N on O's site near the interface of amorphous HfO2 on amorphous InGa3Zn2O8, 6.4 Å into the amorphous InGa3Zn2O8 from interface 1, at a site bonded to 2 Ga + 1 In by TASK (remark: one site in one model; the same calculation in HSE06 missed its lab check) -> effective correlation energy U (charge 0) 0.54 eV
interstitial C near the interface of SiO2 on 4H-SiC(1-100), 6.2 Å into the 4H-SiC from interface 2, bonded to 1 C + 2 Si at charge +2, bonded to 4 Si at charge -2 by r²SCAN (remark: one site in one model; the defect moves or rebonds away from this site; its depth differs with its charge; the same calculation in HSE06 missed its lab check) -> effective correlation energy U (charge -1) 0.52 eV